Simulation summary

hydroxylated monoclinic HfO2(-111), with 2.3 terminal OH and 2.3 bridging OH per nm², surface O atom (bonded to Hf, and to Ti of the adsorbate; accepting an H bond from O; 0.1 Å above the adsorbate-free surface's top heavy atom) beside the adsorbed product of the step O-H* + TiCl4 → O-TiCl3* + HCl, coverage 0.76 per nm² by r2SCAN+rVV10 (remark: the product may have lower forms) => bond distance R(O–Hf) 2.12 angstrom, surface–adsorbate O–Ti bond length 1.73 angstrom, length of the hydrogen bond accepted from oxygen, measured between H and the acceptor 2.00 angstrom
a-Al2O3 surface, no adsorbates, ligand transfer O* + SiF4 → O-SiF3* + F*, which hands F to a top Al atom (originally bonded to 3 O), surface unit cell of 1.11 nm² by r2SCAN+rVV10 (remark: one patch of a glass that a learned potential made; the saddle may be that of another motion) => change in zero-point energy from the adsorbed state to the transition state -0.01 eV, zero-point vibrational energy correction to the TS energy, with separated reactants as the zero of energy 0.03 eV